r2SCAN+rVV10 run on AcBa2KS4 (space group P2/m) finished: distance to the next valence band = 0.00 eV
r2SCAN+rVV10 run on C12H9F6N4P (space group P21) finished: distance to the next valence band = 0.00 eV
r2SCAN+rVV10 run on C10H10Cl2N2O (space group P-1) finished: distance to the next valence band = 0.18 eV
r2SCAN+rVV10 run on I7N2NaNd4 (space group Pna21) finished: distance to the next valence band = 0.00 eV
r²SCAN run on BeFr3H5 (space group I4/mcm) finished: distance to the next valence band = 1.34 eV
r²SCAN run on H6IrNd (space group R-3m) finished: distance to the next valence band = 0.00 eV
r2SCAN+rVV10 run on BiBr6Li2Na (space group R3) finished: distance to the next valence band = 0.34 eV
r²SCAN run on Lu4O26S4Te4 (space group P-1) finished: distance to the next valence band = 0.02 eV